First-principles data

Calculations on rock salt GaN with Hf on 6.25% of the cation sites and compensating vacancies on 2.08% of the cation sites (stress-free, one quasi-random Ga44Hf3N48 cell) with r2SCAN+rVV10 (remark: this method missed its lab check) yield an energy relative to the wurtzite phase of 718.0 meV per formula unit.

Calculations on zinc blende GaN doped with 50% Y on the cation sites (unstressed, disorder represented by a single Ga24Y24N48 quasirandom cell) with r2SCAN+rVV10 (remark: not checked against measurements) yield an energy relative to the wurtzite phase of 136.4 meV per formula unit.

Calculations on rs-GaN with 16.7 cation% Zn and 16.7 cation% Ti (unstressed, disorder represented by a single Ga32Zn8Ti8N48 quasirandom cell) with PBEsol (remark: the same calculation in r2SCAN+rVV10 missed its lab check) yield an energy relative to the wurtzite phase of 551.9 meV per formula unit.

Calculations on GaN in the flat-layer P6_3/mmc-type hexagonal structure (planarity imposed), with Mg on 25% and Nb on 12.5% of cation sites (unstressed, disorder represented by a single Ga30Mg12Nb6N48 quasirandom cell) with r2SCAN (remark: not checked against measurements) yield an energy relative to the wurtzite phase of 218.0 meV per formula unit.

With HSE06 on r2SCAN+rVV10 geometries, we obtain for Zr-doped zinc-blende GaN (12.5% of cation sites) with 4.17% compensating cation vacancies (unstressed, disorder represented by a single Ga40Zr6N48 quasirandom cell) (remark: not checked against measurements) an energy relative to the wurtzite phase of 53.6 meV per formula unit.

With r2SCAN, we obtain for B3-type GaN with cation-site occupancies of 4.17% Zn and 4.17% Hf (unstressed, disorder represented by a single Ga44Zn2Hf2N48 quasirandom cell) (remark: not checked against measurements) an energy relative to the wurtzite phase of 25.1 meV per formula unit.

Calculations on layered hexagonal (held flat) AlN with Zr on 18.8% of the cation sites and compensating vacancies on 6.25% of the cation sites (stress-free, one quasi-random Al36Zr9N48 cell) with LDA (remark: not checked against measurements) yield an energy relative to the wurtzite phase of 67.9 meV per formula unit.

Calculations on rock salt AlN with Mg on 25% of the cation sites and Hf on 25% of the cation sites (stress-free, one quasi-random Al24Mg12Hf12N48 cell) with LDA (remark: the same calculation in r2SCAN+rVV10 missed its lab check) yield an energy relative to the wurtzite phase of -62.8 meV per formula unit.

Calculations on zinc blende Ga0.75Sc0.25N doped with 16.7% Al on the cation sites (unstressed, disorder represented by a single Ga28Sc12Al8N48 quasirandom cell) with HSE06 on r2SCAN+rVV10 geometries (remark: not checked against measurements) yield an energy relative to the wurtzite phase of 59.7 meV per formula unit.

Calculations on Si-doped zinc-blende GaN (18.8% of cation sites) with 6.25% compensating cation vacancies (unstressed, disorder represented by a single Ga36Si9N48 quasirandom cell) with HSE06 on r2SCAN+rVV10 geometries (remark: not checked against measurements) yield an energy relative to the wurtzite phase of 40.7 meV per formula unit.

With HSE06 on r2SCAN+rVV10 geometries, we obtain for Ti-doped zinc-blende Al0.75Sc0.25N (12.5% of cation sites) with 4.17% compensating cation vacancies (unstressed, disorder represented by a single Al28Sc12Ti6N48 quasirandom cell) (remark: not checked against measurements) an energy relative to the wurtzite phase of 116.6 meV per formula unit.

With HSE06 on r2SCAN+rVV10 geometries, we obtain for rs-AlN with 16.7 cation% Ca and 8.33 cation% Ta (unstressed, disorder represented by a single Al36Ca8Ta4N48 quasirandom cell) (remark: the same calculation in r2SCAN+rVV10 missed its lab check) an energy relative to the wurtzite phase of 267.1 meV per formula unit.

Calculations on zinc blende Ga0.75Sc0.25N with La on 12.5% of the cation sites (stress-free, one quasi-random Ga30Sc12La6N48 cell) with r2SCAN+rVV10 (remark: not checked against measurements) yield an energy relative to the wurtzite phase of 55.1 meV per formula unit.

With r2SCAN+rVV10, we obtain for zinc blende AlN with Lu on 4.17% of the cation sites (stress-free, one quasi-random Al46Lu2N48 cell) (remark: not checked against measurements) an energy relative to the wurtzite phase of 54.2 meV per formula unit.

Calculations on GaN in the flat-layer P6_3/mmc-type hexagonal structure (planarity imposed), with Ca on 16.7% and Si on 16.7% of cation sites (unstressed, disorder represented by a single Ga32Ca8Si8N48 quasirandom cell) with r2SCAN (remark: not checked against measurements) yield an energy relative to the wurtzite phase of 417.5 meV per formula unit.

With r2SCAN, we obtain for Al0.67Sc0.33N with 2.08% cation-site In doping in the layered-hexagonal (h-BN-type) phase, layers held planar (unstressed, disorder represented by a single Al31Sc16InN48 quasirandom cell) (remark: not checked against measurements) an energy relative to the wurtzite phase of 89.2 meV per formula unit.

Calculations on zinc blende GaN doped with 25% Lu on the cation sites (unstressed, disorder represented by a single Ga36Lu12N48 quasirandom cell) with r2SCAN (remark: not checked against measurements) yield an energy relative to the wurtzite phase of 63.1 meV per formula unit.

Calculations on magnesium-doped cubic rocksalt Al0.75Sc0.25N (12.5% of cation sites) with a compensating nitrogen deficiency of 4.17% of the N sites (unstressed, disorder represented by a single Al30Sc12Mg6N46 quasirandom cell) with PBEsol (remark: the same calculation in r2SCAN+rVV10 missed its lab check) yield an energy relative to the wurtzite phase of -17.2 meV per formula unit.

With r2SCAN, we obtain for zinc blende AlN with Mg on 25% of the cation sites and Ta on 12.5% of the cation sites (stress-free, one quasi-random Al30Mg12Ta6N48 cell) (remark: not checked against measurements) an energy relative to the wurtzite phase of 91.5 meV per formula unit.

With r2SCAN+rVV10, we obtain for zinc blende Al0.67Sc0.33N doped with 12.5% In on the cation sites (unstressed, disorder represented by a single Al26Sc16In6N48 quasirandom cell) (remark: not checked against measurements) an energy relative to the wurtzite phase of 94.7 meV per formula unit.

With LDA, we obtain for AlN in the flat-layer P6_3/mmc-type hexagonal structure (planarity imposed), with Ca on 8.33% and Hf on 8.33% of cation sites (unstressed, disorder represented by a single Al40Ca4Hf4N48 quasirandom cell) (remark: not checked against measurements) an energy relative to the wurtzite phase of 145.7 meV per formula unit.

Calculations on rs-GaN with 8.33 cation% Zn and 4.17 cation% Nb (unstressed, disorder represented by a single Ga42Zn4Nb2N48 quasirandom cell) with LDA (remark: the same calculation in r2SCAN+rVV10 missed its lab check) yield an energy relative to the wurtzite phase of 778.8 meV per formula unit.

Calculations on zinc blende AlN doped with 50% Sc on the cation sites (unstressed, disorder represented by a single Al24Sc24N48 quasirandom cell) with HSE06 on r2SCAN+rVV10 geometries (remark: not checked against measurements) yield an energy relative to the wurtzite phase of 168.6 meV per formula unit.

With r2SCAN, we obtain for Al0.75Sc0.25N:Zn (layered hexagonal, planarity enforced, Zn = 6.25% of cations, compensating V_N = 2.08% of N sites) (unstressed, disorder represented by a single Al33Sc12Zn3N47 quasirandom cell) (remark: not checked against measurements) an energy relative to the wurtzite phase of 119.9 meV per formula unit.